At the r²SCAN level, a Ga atom (bonded to 4 O; 3.62 Å from the defect) at an O vacancy (charge +2; the missing O was bonded to 1 In, 1 Ga and 2 Zn; nearest metals Zn at 2.0 Å, Ga at 2.1 Å, Zn at 2.1 Å, In at 2.9 Å and Zn at 3.1 Å) in low-density a-InGaZnO4 (ρ = 4.75 g/cm³) (remark: not checked against measurements; a learned potential made the glass; without the cell's charged background, about 0.2 eV higher per unit of positive charge; with the core hole its sign may differ) shows a Ga 1s binding energy shift in the initial-state approximation, relative to the Ga mean in the pristine film of 0.69 eV and a Ga 1s BE shift (initial state only, same atom, defective minus pristine) of 0.82 eV.